Calculated properties

According to r2SCAN+rVV10, Au-197 Mossbauer data on monoclinic Au(SeH)Se (C2/m) has a nuclear quadrupole splitting of Au of 2.61 mm/s, a Vzz(Au) of 24.1 ×10²¹ V/m² and a quadrupole asymmetry parameter for gold of 0.35.
At the r2SCAN level, tetragonal Mn4Pd5Pt4 (I4/m) shows a Vzz(Pt) of 4.53 ×10²¹ V/m² and a quadrupole asymmetry parameter for platinum of 0.61.
According to r2SCAN+rVV10 with HSE06 band edges, Gd on Cd's site in AgCuCdSnSe4 (I-4) (in the growth that favours it most) has a formation energy with the Fermi level at midgap of 1.23 eV.
According to r2SCAN, Ti2PtCu (P4/mmm) has a Vzz(Pt) of -12.6 ×10²¹ V/m² and a quadrupole asymmetry parameter for platinum of 0.00.
At the r2SCAN + SOC level, tetragonal CoRh9Pt2 (P4/mmm) shows a magnetocrystalline anisotropy constant of 0.092 MJ/m³ and a magnetic anisotropy energy (MAE) of 0.095 meV per magnetic atom.
According to r2SCAN, monoclinic Ba8Au2Ga (Cm) has a Vzz(Au) of -16.6 ×10²¹ V/m², a quadrupole asymmetry parameter for gold of 0.47, a size of the Au NMR quadrupolar coupling CQ of 220 MHz, a position of the highest-frequency peak in the gold NQR spectrum of 114 MHz, a Vzz(Ga) of 2.65 ×10²¹ V/m² and a quadrupole asymmetry parameter for gallium of 0.47.
According to r2SCAN+rVV10 shifted to the HSE06 gap, C12H6O4·2H2O (P-1) has an Abbe number Vd of 9.1.
According to r2SCAN+rVV10, tetragonal Sr2IrN (P4/mmm) has a Vzz(Ir) of -56.8 ×10²¹ V/m² and a quadrupole asymmetry parameter for iridium of 0.00.